At the r2SCAN+rVV10 level, trigonal VRe2O8 (#164) shows a largest atomic magnetic moment of 1.75 Bohr magnetons, a volume magnetization μ0M of 0.00 T and a lowest energy among non-FM spin configurations, referenced to FM of -82 meV per magnetic atom.
According to r2SCAN+U, Na5Co2F12 (P-1) (remark: the magnetic order is undecided) has a largest atomic magnetic moment of 3.13 Bohr magnetons, a volume magnetization μ0M of 0.15 T and a lowest energy among non-FM spin configurations, referenced to FM of -1 meV per magnetic atom.
According to r²SCAN, tetragonal MgMn3As2 (#129) has a largest atomic magnetic moment of 3.99 Bohr magnetons, a volume magnetization μ0M of 0.00 T, a magnitude of the spin polarization at the Fermi level of 0.0 % and a lowest energy among non-FM spin configurations, referenced to FM of -110 meV per magnetic atom.
At the r2SCAN+U level, orthorhombic MnCrO4 (#63) shows a largest atomic magnetic moment of 4.06 Bohr magnetons, a volume magnetization μ0M of 0.77 T and a lowest energy among non-FM spin configurations, referenced to FM of 2 meV per magnetic atom. Measurements on Mn0.5Cr0.5O2 (alloy, orthorhombically distorted rutile, CaCl2 type, Pnnm) find a saturation moment per atom of 0.107 μB.
According to r2SCAN+U, monoclinic BeCo(SeO3)2 (#4) has a largest atomic magnetic moment of 2.56 Bohr magnetons, a volume magnetization μ0M of 0.00 T and a lowest energy among non-FM spin configurations, referenced to FM of -10 meV per magnetic atom.
At the GGA-PBE level, L10 CrPd (#123) shows a largest atomic magnetic moment of 2.85 Bohr magnetons, a volume magnetization μ0M of 0.00 T, a magnitude of the spin polarization at the Fermi level of 0.0 % and a lowest energy among non-FM spin configurations, referenced to FM of -424 meV per magnetic atom.
At the r2SCAN+U+rVV10 level, tetragonal Rb2MnBr5 (#123) (remark: the magnetic order is undecided) shows a largest atomic magnetic moment of 4.10 Bohr magnetons, a volume magnetization μ0M of 0.17 T, a magnitude of the spin polarization at the Fermi level of 100 % and a lowest energy among non-FM spin configurations, referenced to FM of 3 meV per magnetic atom.
At the r²SCAN level, hexagonal GdHg2 (#191) shows a largest atomic magnetic moment of 7.32 Bohr magnetons, a volume magnetization μ0M of 1.22 T, a magnitude of the spin polarization at the Fermi level of 26 % and a lowest energy among non-FM spin configurations, referenced to FM of 5 meV per magnetic atom.
According to r2SCAN+rVV10, CrVF6 (R-3) has a largest atomic magnetic moment of 2.43 Bohr magnetons and a volume magnetization μ0M of 0.63 T.
At the r²SCAN level, tetragonal Sc2Co (#140) shows a largest atomic magnetic moment of 0.87 Bohr magnetons, a volume magnetization μ0M of 0.00 T and a magnitude of the spin polarization at the Fermi level of 0.0 %.
According to r²SCAN, GdMgOsB6 (P2/m) has a largest atomic magnetic moment of 6.93 Bohr magnetons, a volume magnetization μ0M of 0.88 T, a magnitude of the spin polarization at the Fermi level of 16 % and a lowest energy among non-FM spin configurations, referenced to FM of 2 meV per magnetic atom.
According to r2SCAN+U, hexagonal CsMnCl3 (#194) has a largest atomic magnetic moment of 4.49 Bohr magnetons, a volume magnetization μ0M of 0.00 T and a lowest energy among non-FM spin configurations, referenced to FM of -24 meV per magnetic atom.
At the r2SCANh level, monoclinic NaGdTiGeO6 (#7) shows a largest atomic magnetic moment of 6.89 Bohr magnetons, a volume magnetization μ0M of 0.77 T and a lowest energy among non-FM spin configurations, referenced to FM of 0.0 meV per magnetic atom.
According to r²SCAN, KCu(CO3)F (Pmc21) has a largest atomic magnetic moment of 0.65 Bohr magnetons, a volume magnetization μ0M of 0.00 T and a lowest energy among non-FM spin configurations, referenced to FM of -64 meV per magnetic atom.
At the r2SCAN+U level, rhombohedral CoFe4O8 (#160) shows a largest atomic magnetic moment of 3.88 Bohr magnetons, a volume magnetization μ0M of 0.41 T and a lowest energy among non-FM spin configurations, referenced to FM of -297 meV per magnetic atom.
At the r²SCAN level, U4Si3 (C2/m) shows a largest atomic magnetic moment of 1.31 Bohr magnetons, a volume magnetization μ0M of 0.00 T, a magnitude of the spin polarization at the Fermi level of 0.0 % and a lowest energy among non-FM spin configurations, referenced to FM of -16 meV per magnetic atom.
According to r2SCAN+U, orthorhombic MgMn4O8 (#44) has a largest atomic magnetic moment of 3.36 Bohr magnetons, a volume magnetization μ0M of 0.00 T and a lowest energy among non-FM spin configurations, referenced to FM of -3 meV per magnetic atom.
At the r2SCAN+rVV10 level, orthorhombic Cs2Ag2CrS4 (#70) (remark: the magnetic order is undecided) shows a largest atomic magnetic moment of 1.90 Bohr magnetons, a volume magnetization μ0M of 0.09 T and a lowest energy among non-FM spin configurations, referenced to FM of 0.0 meV per magnetic atom.
According to r²SCAN, monoclinic TmMn6GaGe5 (#8) (remark: 4f moments left out) has a largest atomic magnetic moment of 3.26 Bohr magnetons, a volume magnetization μ0M of 0.00 T, a magnitude of the spin polarization at the Fermi level of 0.0 % and a lowest energy among non-FM spin configurations, referenced to FM of -24 meV per magnetic atom.
At the r²SCAN level, tetragonal LuV2Si2C (#123) (remark: the magnetic order is undecided) shows a largest atomic magnetic moment of 0.24 Bohr magnetons, a volume magnetization μ0M of 0.00 T, a magnitude of the spin polarization at the Fermi level of 0.0 % and a lowest energy among non-FM spin configurations, referenced to FM of -3.8 meV per magnetic atom.
According to r²SCAN, monoclinic Co5Ru3P4 (#6) has a largest atomic magnetic moment of 1.50 Bohr magnetons, a volume magnetization μ0M of 0.50 T, a magnitude of the spin polarization at the Fermi level of 38 % and a lowest energy among non-FM spin configurations, referenced to FM of 17.4 meV per magnetic atom.
At the r²SCAN level, triclinic Li2Mg5Ni3O10 (#1) shows a largest atomic magnetic moment of 1.54 Bohr magnetons and a volume magnetization μ0M of 0.00 T.
According to r²SCAN, orthorhombic LuCrO3 has a largest atomic magnetic moment of 2.34 Bohr magnetons, a volume magnetization μ0M of 0.00 T and a lowest energy among non-FM spin configurations, referenced to FM of -26 meV per magnetic atom. Experimentally, it has an ordered moment of 2.51 μB (for Cr, 4.2 K).
According to r²SCAN, tetragonal LiMn2AgAs2 (#129) has a largest atomic magnetic moment of 3.90 Bohr magnetons, a volume magnetization μ0M of 0.00 T and a lowest energy among non-FM spin configurations, referenced to FM of -422.9 meV per magnetic atom.
At the r²SCAN level, rhombohedral NaCrN2 (#166) shows a largest atomic magnetic moment of 1.37 Bohr magnetons, a volume magnetization μ0M of 0.30 T and a lowest energy among non-FM spin configurations, referenced to FM of 5 meV per magnetic atom.
According to r2SCAN+U, CoOsF6 (R-3) has a largest atomic magnetic moment of 2.62 Bohr magnetons, a volume magnetization μ0M of 0.11 T and a lowest energy among non-FM spin configurations, referenced to FM of -18 meV per magnetic atom.
According to HSE, Pd2TeO6 (P312) has a largest atomic magnetic moment of 1.40 Bohr magnetons, a volume magnetization μ0M of 0.00 T and a lowest energy among non-FM spin configurations, referenced to FM of -26 meV per magnetic atom.
At the r²SCAN level, orthorhombic Li2Fe11Pd3N4 (#47) (remark: the magnetic order is undecided) shows a largest atomic magnetic moment of 3.05 Bohr magnetons, a volume magnetization μ0M of 1.65 T, a magnitude of the spin polarization at the Fermi level of 77 % and a lowest energy among non-FM spin configurations, referenced to FM of 1 meV per magnetic atom.
According to r2SCAN+rVV10, monoclinic Cm3O2Cl5 (#11) has a largest atomic magnetic moment of 6.39 Bohr magnetons, a volume magnetization μ0M of 0.00 T and a lowest energy among non-FM spin configurations, referenced to FM of -14 meV per magnetic atom.
At the r²SCAN level, orthorhombic EuAu3 (#63) shows a largest atomic magnetic moment of 6.76 Bohr magnetons, a volume magnetization μ0M of 0.00 T, a magnitude of the spin polarization at the Fermi level of 0.0 % and a lowest energy among non-FM spin configurations, referenced to FM of -4 meV per magnetic atom.
According to r²SCAN, tetragonal Cs2Ag2F9 (#121) has a largest atomic magnetic moment of 0.72 Bohr magnetons, a volume magnetization μ0M of 0.05 T and a lowest energy among non-FM spin configurations, referenced to FM of 0.0 meV per magnetic atom.
At the r²SCAN level, hexagonal La3TlAs (#194) shows a largest atomic magnetic moment of 0.20 Bohr magnetons, a volume magnetization μ0M of 0.06 T, a magnitude of the spin polarization at the Fermi level of 53 % and a lowest energy among non-FM spin configurations, referenced to FM of 4.5 meV per magnetic atom.